DFT results

VIrGe (F-43m) by r2SCAN shifted to the HSE06 gap => 589 nm absorption coefficient due to k-conserving transitions 83 per μm, ideal PCE at 0.5 μm absorber thickness (direct transitions only) 14.9 %
Sr2Ca2Bi2S (I4/mmm) by r2SCAN with spin–orbit coupling => VB spin splitting 0.00 meV, valence-band linear Rashba/Dresselhaus spin-splitting coefficient 0.00 eV Å, conduction-band spin splitting 0.00 meV, coefficient α of the linear-in-k spin splitting in the conduction band 0.00 eV Å
TmP5 (P21/m) by r2SCAN (remark: 4f levels left out) => pressure derivative of the band gap -18.8 meV/GPa, theoretical V(dE_g/dV) 1.34 eV, theoretical slope of the minimum direct gap vs. ln(V/V_0) 0.60 eV, bulk modulus 70.9 GPa
Li5Cu(PO4)(P2O7) (P-1) by r2SCAN+U => closest P–O contact distance 1.51 angstrom, closest Li–O contact distance 1.88 angstrom, closest Cu–O contact distance 1.91 angstrom